Within PBEsol, tetragonal LaMnTiGe₂(100) [I4̄m2, No. 119] (8.1-Å-thick slab) (remark: doubtful) is found to have a workfunction of 3.90 eV.